| formula | space group | system | method | remark | phonon thermal conductivity at 200 K [W m-1 K-1] | phonon thermal conductivity at 400 K [W m-1 K-1] | phonon thermal conductivity at 600 K [W m-1 K-1] |
|---|---|---|---|---|---|---|---|
| 4H-silicon carbide | - | Cr-on-C substitution, 4H, C(k) site, q = 0, 2 unpaired spins, Cr relaxes off-site to a geometry resembling Cr_i–V_C, n_def = 1×10²⁰ cm⁻³, direction-averaged | r2SCAN + T-matrix and Boltzmann transport | this method missed its lab check; leaves out scattering by the defect's spin or reorientation | 273 | 118 | 81.1 |
| rhombohedral indium gallium zinc oxide | R3m | B in an interstitial position, ordered cell, q = +3, no phonon-electron scattering, n_def = 1e20 cm⁻³, isotropic average | PBEsol (partly with r2SCAN force constants) + T-matrix and Boltzmann transport | the same calculation in r2SCAN missed its lab check on dopants that give free carriers; the defect's scattering is probably a little low; the real, disordered material conducts heat much less well | 18.4 | 10.0 | 7.14 |